Zr<sub>2</sub>I<sub>4</sub>BrCl [Pm, no. 6], pressurized to 1.5 GPa by vdW-DF-C09 → density of states within about 0.2 eV of the Fermi energy 0.366 states/eV per atom
lanthanum dicarbide [Fm-3m, no. 225] by r2SCAN meta-GGA → density of states within about 0.2 eV of the Fermi energy 0.860 states/eV per atom, mean Fermi speed 5.284 10⁵ m/s
iron thioindate [I-4, no. 82], -0.5% isotropic strain within the (110) plane by DFT (PBEsol) → density of states within about 0.2 eV of the Fermi energy 0.522 states/eV per atom, spin polarization near E<sub>F</sub> -99.99 %, largest local spin magnetic moment μ<sub>spin</sub> 3.170 μ_B, strain energy per atom 0.309 meV per atom, mean in-plane stress (negative in compression) -0.361 GPa
Mn-Co-Pt-Ni compound Mn<sub>4</sub>CoPtNi<sub>4</sub> [P4/m, no. 83], +3% isotropic strain within the (001) plane by HSE06 hybrid DFT (remark: not the ground state) → density of states within about 0.2 eV of the Fermi energy 0.291 states/eV per atom, spin polarization near E<sub>F</sub> -22.87 %, largest local spin magnetic moment μ<sub>spin</sub> 3.949 μ_B
V-Cr compound V<sub>4</sub>Cr [R-3m, no. 166] by HSE06 hybrid DFT → density of states within about 0.2 eV of the Fermi energy 0.914 states/eV per atom
SrCu [R-3m], +1.5% biaxial strain in the (0001) plane, other dimensions held by r2SCAN meta-GGA → density of states within about 0.2 eV of the Fermi energy 0.547 states/eV per atom, mean Fermi speed 5.257 10⁵ m/s, strain energy per atom 3.091 meV per atom, mean in-plane stress (negative in compression) 1.093 GPa
tantalum molybdenum carbide Ta<sub>3</sub>MoC<sub>4</sub> [I4/mmm, no. 139] by TASK → density of states within about 0.2 eV of the Fermi energy 0.372 states/eV per atom
ordered Zr<sub>0.5</sub>Ti<sub>0.5</sub>Co [Fm-3m, no. 225], -1.6% isotropic strain within the (111) plane by DFT-LDA → density of states within about 0.2 eV of the Fermi energy 1.309 states/eV per atom, mean Fermi speed 3.145 10⁵ m/s, largest local spin magnetic moment μ<sub>spin</sub> 0.000 μ_B
Co-Pd-Ni compound CoPd<sub>2</sub>Ni<sub>6</sub> [C2/m, no. 12] by r2SCAN meta-GGA → density of states within about 0.2 eV of the Fermi energy 1.007 states/eV per atom, spin polarization near E<sub>F</sub> -75.52 %, largest local spin magnetic moment μ<sub>spin</sub> 2.091 μ_B
Mg-Pt-Zn compound Mg<sub>3</sub>Pt<sub>3</sub>Zn<sub>2</sub> [Immm, no. 71], +0.5% isotropic strain within the (001) plane by DFT (PBEsol) → density of states within about 0.2 eV of the Fermi energy 0.258 states/eV per atom, strain energy per atom 0.365 meV per atom, mean in-plane stress (negative in compression) 0.755 GPa
Pt<sub>2</sub>TiS<sub>2</sub>Se<sub>4</sub> [P3m1, no. 156] by rVV10 → density of states within about 0.2 eV of the Fermi energy 0.315 states/eV per atom
Ti-Zr-Co compound Ti<sub>2</sub>ZrCo<sub>3</sub> [P4/mmm, no. 123], at the lattice parameters of Hf<sub>2</sub>ZrCo<sub>3</sub> by r2SCAN meta-GGA (remark: doubtful) → density of states within about 0.2 eV of the Fermi energy 0.539 states/eV per atom, spin polarization near E<sub>F</sub> 61.82 %, largest local spin magnetic moment μ<sub>spin</sub> 1.632 μ_B, M<sub>orb</sub> for the most magnetic atomic species 0.041 μ_B
SrCa4Ag5 [P4/mmm] by mTASK → density of states within about 0.2 eV of the Fermi energy 0.619 states/eV per atom
La-Y-Co-Ga compound LaY<sub>2</sub>Co<sub>4</sub>Ga<sub>2</sub> [C2/m, no. 12] by WC → density of states within about 0.2 eV of the Fermi energy 1.154 states/eV per atom, spin polarization near E<sub>F</sub> -30.33 %, largest local spin magnetic moment μ<sub>spin</sub> 0.851 μ_B
rock-salt TiC [Fm-3m], -1% uniaxial strain along [110] by HSE06 hybrid DFT → density of states within about 0.2 eV of the Fermi energy 0.092 states/eV per atom
Co-Ag-Ir compound Co<sub>2</sub>Ag<sub>2</sub>Ir<sub>3</sub> [Cm, no. 8], +0.8% isotropic strain within the (001) plane by HSE06 hybrid DFT (remark: doubtful: it relaxed to a cell whose proportions differ from the given one's by over 8%) → density of states within about 0.2 eV of the Fermi energy 0.337 states/eV per atom, spin polarization near E<sub>F</sub> -3.67 %, largest local spin magnetic moment μ<sub>spin</sub> 2.349 μ_B, strain energy per atom 1.441 meV per atom, mean in-plane stress (negative in compression) 1.868 GPa